Y5InN6 (P2/m) by PET-MAD-S 1.6 (machine-learned potential) => shear modulus (Hill average) 102.0 GPa, Young's modulus (Hill average) 251.2 GPa, Poisson's ratio (Hill average) 0.232, longitudinal speed of sound in a polycrystal 6.870 km/s, transverse speed of sound in a polycrystal 4.059 km/s, elastic Debye temperature 550.5 K
Au3Ge (Pmmn, No. 59) by PET-OMat-S (machine-learned potential) => shear modulus (Hill average) 14.21 GPa, Young's modulus (Hill average) 40.85 GPa, Poisson's ratio (Hill average) 0.438, longitudinal speed of sound in a polycrystal 2.910 km/s, transverse speed of sound in a polycrystal 0.967 km/s, elastic Debye temperature 124.7 K
Ti2Fe2Rh2ZnAl (P-4m2) by PET-OMat-S (machine-learned potential) => shear modulus (Hill average) 87.46 GPa, Young's modulus (Hill average) 225.6 GPa, elastic constant C11 297.9 GPa, elastic constant C12 112.3 GPa, elastic constant C13 125.2 GPa, elastic constant C33 285.2 GPa
MgHg2Te3 (Imm2) by PET-MAD-S 1.6 (machine-learned potential) => shear modulus (Hill average) 10.98 GPa, Young's modulus (Hill average) 30.05 GPa, Poisson's ratio (Hill average) 0.369, longitudinal speed of sound in a polycrystal 2.875 km/s, transverse speed of sound in a polycrystal 1.309 km/s, elastic Debye temperature 134.4 K
Sc2Pt8Bi (P4/mmm) by SevenNet-l3i5 (machine-learned potential) => shear modulus (Hill average) 38.32 GPa, Young's modulus (Hill average) 105.2 GPa, elastic constant C11 207.3 GPa, elastic constant C12 127.3 GPa, elastic constant C13 102.9 GPa, elastic constant C33 175.0 GPa
InTlBr6 (R-3, No. 148) by SevenNet-0 (machine-learned potential) => shear modulus (Hill average) 6.54 GPa, Young's modulus (Hill average) 14.63 GPa, elastic constant C11 10.22 GPa, elastic constant C12 -0.64 GPa, elastic constant C13 6.09 GPa, elastic constant C33 29.12 GPa
ordered Hf0.5Ti0.5NbSi2 (Pmmm, No. 47) by MACE-MPA-0 (machine-learned potential) (remark: doubtful: the cell is unstable against strain in DFT) => shear modulus (Hill average) 39.52 GPa, Young's modulus (Hill average) 108.9 GPa, Poisson's ratio (Hill average) 0.378, longitudinal speed of sound in a polycrystal 5.430 km/s, transverse speed of sound in a polycrystal 2.403 km/s, elastic Debye temperature 321.1 K
Ag3VSSe3 (R3m) by PET-OMat-S+D3(BJ) (machine-learned potential) => shear modulus (Hill average) 7.68 GPa, Young's modulus (Hill average) 20.81 GPa, elastic constant C11 31.08 GPa, elastic constant C12 15.43 GPa, elastic constant C13 22.46 GPa, elastic constant C33 36.69 GPa
ordered CuIn0.5Al0.5O2 (P2/m, No. 10) by MACE-MPA-0 (machine-learned potential) => shear modulus (Hill average) 52.22 GPa, Young's modulus (Hill average) 139.2 GPa, Poisson's ratio (Hill average) 0.333, longitudinal speed of sound in a polycrystal 6.085 km/s, transverse speed of sound in a polycrystal 3.045 km/s, elastic Debye temperature 440.9 K
CdSiF6 (R-3, No. 148) by r²SCAN => shear modulus (Hill average) 23.61 GPa, Young's modulus (Hill average) 56.55 GPa, elastic constant C11 58.20 GPa, elastic constant C12 -0.29 GPa, elastic constant C13 26.84 GPa
potassium trichloronickelate(II) (KNiCl3) (Pm-3m, No. 221) by SevenNet-l3i5 (machine-learned potential) (remark: not the ground state) => shear modulus (Hill average) 22.65 GPa, Young's modulus (Hill average) 56.57 GPa, elastic constant C11 77.51 GPa, elastic constant C12 17.58 GPa, elastic constant C44 18.75 GPa, Poisson's ratio (Hill average) 0.249
Ti3Co2PdSi3 (Cm, No. 8) by PET-OMat-S (machine-learned potential) => shear modulus (Hill average) 54.18 GPa, Young's modulus (Hill average) 143.8 GPa, Poisson's ratio (Hill average) 0.327, longitudinal speed of sound in a polycrystal 6.135 km/s, transverse speed of sound in a polycrystal 3.112 km/s, elastic Debye temperature 421.9 K
ordered Ni2CuIn0.5Ga0.5 (I4/mmm, No. 139) by PET-OMat-S (machine-learned potential) => shear modulus (Hill average) 68.26 GPa, Young's modulus (Hill average) 178.6 GPa, elastic constant C11 243.2 GPa, elastic constant C12 89.33 GPa, elastic constant C13 132.3 GPa, elastic constant C33 201.8 GPa
Ti2Rh2Co2ZnAl (P-4m2, No. 115) by SevenNet-0 (machine-learned potential) => shear modulus (Hill average) 30.05 GPa, Young's modulus (Hill average) 85.41 GPa, elastic constant C11 248.4 GPa, elastic constant C12 119.9 GPa, elastic constant C13 173.5 GPa, elastic constant C33 192.3 GPa
Pb2SnSeTe2 (Immm) by PET-OMat-S (machine-learned potential) => shear modulus (Hill average) 19.64 GPa, Young's modulus (Hill average) 51.00 GPa, Poisson's ratio (Hill average) 0.298, longitudinal speed of sound in a polycrystal 3.063 km/s, transverse speed of sound in a polycrystal 1.642 km/s, elastic Debye temperature 170.3 K
TaCoSi (F-43m) by WC => shear modulus (Hill average) 125.6 GPa, Young's modulus (Hill average) 320.4 GPa, energy relative to the Pnma structure 96.06 meV/atom, Poisson's ratio (Hill average) 0.275, longitudinal speed of sound in a polycrystal 6.283 km/s
TiCo4Al5 (P4/mmm, No. 123) by MACE-MPA-0 (machine-learned potential) => shear modulus (Hill average) 101.8 GPa, Young's modulus (Hill average) 256.2 GPa, elastic constant C11 274.9 GPa, elastic constant C12 121.3 GPa, elastic constant C13 133.6 GPa, elastic constant C33 260.8 GPa
Ga5N2P2As (C2), C2 order by PET-OMat-S+D3(BJ) (machine-learned potential) => shear modulus (Hill average) 56.05 GPa, Young's modulus (Hill average) 142.0 GPa, highest zone-centre vibration of the computed cell 538.0 cm⁻¹, energy relative to the Imm2 order -1.418 meV/atom, Poisson's ratio (Hill average) 0.267, Vickers hardness (empirical estimate) 8.464 GPa
Mg2V3O8 (C2/m, No. 12) by MACE-MPA-0 (machine-learned potential) => shear modulus (Hill average) 29.13 GPa, Young's modulus (Hill average) 78.37 GPa, Poisson's ratio (Hill average) 0.345, longitudinal speed of sound in a polycrystal 5.710 km/s, transverse speed of sound in a polycrystal 2.776 km/s, elastic Debye temperature 415.9 K
PdNiCuIn (Pmmm, No. 47) by SevenNet-0 (machine-learned potential) => shear modulus (Hill average) 31.44 GPa, Young's modulus (Hill average) 87.73 GPa, Poisson's ratio (Hill average) 0.395, longitudinal speed of sound in a polycrystal 4.307 km/s, transverse speed of sound in a polycrystal 1.792 km/s, elastic Debye temperature 247.1 K
Cu3AsTe4 (Pm, No. 6) by PET-OMat-S (machine-learned potential) => shear modulus (Hill average) 9.01 GPa, Young's modulus (Hill average) 25.50 GPa, Poisson's ratio (Hill average) 0.415, longitudinal speed of sound in a polycrystal 3.249 km/s, transverse speed of sound in a polycrystal 1.236 km/s, elastic Debye temperature 138.6 K
ordered Mg0.25Cd0.75ZrBi (Amm2, No. 38) by PET-OMat-S (machine-learned potential) => shear modulus (Hill average) 18.65 GPa, Young's modulus (Hill average) 50.23 GPa, Poisson's ratio (Hill average) 0.346, longitudinal speed of sound in a polycrystal 3.071 km/s, transverse speed of sound in a polycrystal 1.488 km/s, elastic Debye temperature 168.8 K
Ba2ZnP2 (Cmc21, No. 36) by PET-OMAD-S (machine-learned potential) => shear modulus (Hill average) 22.55 GPa, Young's modulus (Hill average) 55.96 GPa, Poisson's ratio (Hill average) 0.241, longitudinal speed of sound in a polycrystal 3.782 km/s, transverse speed of sound in a polycrystal 2.210 km/s, elastic Debye temperature 237.8 K
TiTaNiAl5 (P2, No. 3) by EAM (force field) (remark: doubtful: it relaxed to a cell whose proportions differ from the given one's by over 8%) => shear modulus (Hill average) 27.32 GPa, Young's modulus (Hill average) 74.77 GPa, Poisson's ratio (Hill average) 0.368, longitudinal speed of sound in a polycrystal 4.912 km/s, transverse speed of sound in a polycrystal 2.242 km/s, elastic Debye temperature 297.7 K
SbTiO3 (R3m) by MACE-MPA-0 (machine-learned potential) => shear modulus (Hill average) 34.60 GPa, Young's modulus (Hill average) 92.58 GPa, elastic constant C11 163.3 GPa, elastic constant C12 92.96 GPa, elastic constant C13 57.26 GPa, elastic constant C33 130.9 GPa
Ni2Au2Sn3 (Amm2, No. 38) by PET-OMat-S (machine-learned potential) => shear modulus (Hill average) 18.69 GPa, Young's modulus (Hill average) 52.26 GPa, Poisson's ratio (Hill average) 0.398, longitudinal speed of sound in a polycrystal 3.241 km/s, transverse speed of sound in a polycrystal 1.333 km/s, elastic Debye temperature 166.7 K
ZrNb4Co (P4/mmm, No. 123) by SevenNet-l3i5 (machine-learned potential) => shear modulus (Hill average) 23.84 GPa, Young's modulus (Hill average) 67.73 GPa, elastic constant C11 198.1 GPa, elastic constant C12 124.1 GPa, elastic constant C13 108.9 GPa, elastic constant C33 196.2 GPa
Zn2Fe3Ge (R-3m, No. 166) by PET-OMat-S (machine-learned potential) => shear modulus (Hill average) 52.81 GPa, Young's modulus (Hill average) 139.2 GPa, elastic constant C11 199.3 GPa, elastic constant C12 94.44 GPa, elastic constant C13 87.41 GPa, elastic constant C33 207.7 GPa
Sc5HfMn4 (P4/mmm) by PET-OMat-S (machine-learned potential) (remark: doubtful: it relaxed to a cell whose proportions differ from the given one's by over 8%) => shear modulus (Hill average) 29.28 GPa, Young's modulus (Hill average) 71.30 GPa, elastic constant C11 82.22 GPa, elastic constant C12 21.52 GPa, elastic constant C13 35.68 GPa, elastic constant C33 42.46 GPa
Co2AgAl3 (P3m1, No. 156) by SevenNet-0 (machine-learned potential) => shear modulus (Hill average) 35.66 GPa, Young's modulus (Hill average) 97.70 GPa, elastic constant C11 190.8 GPa, elastic constant C12 114.0 GPa, elastic constant C13 85.06 GPa, elastic constant C33 180.3 GPa
Sc5Bi4S (I4/mmm, No. 139) by SevenNet-0 (machine-learned potential) => shear modulus (Hill average) 16.40 GPa, Young's modulus (Hill average) 44.95 GPa, elastic constant C11 75.54 GPa, elastic constant C12 63.93 GPa, elastic constant C13 33.68 GPa, elastic constant C33 105.8 GPa
BiGaO2S (P4mm) by MACE-MPA-0 (machine-learned potential) => shear modulus (Hill average) 40.48 GPa, Young's modulus (Hill average) 107.0 GPa, elastic constant C11 160.8 GPa, elastic constant C12 99.11 GPa, elastic constant C13 56.22 GPa, elastic constant C33 160.2 GPa